{"formula": "CO (carbon monoxide)", "sg": "No. 62", "case": "(2 0 1) surface", "xc": "r²SCAN+rVV10", "surface energy σ [J m-2]": 0.1}
{"formula": "La₃Pd₂Cu₃(0 4 1) surface", "sg": "No. 63", "xc": "r²SCAN", "surface energy σ [J m-2]": 1.0}
{"formula": "BaZnOSe(0 1 0) surface", "sg": "No. 63", "xc": "r²SCAN", "surface energy σ [J m-2]": 0.4}
{"formula": "In3Se4", "sg": "R-3m", "case": "(0001) surface", "xc": "r²SCAN+rVV10", "surface energy σ [J m-2]": 0.1}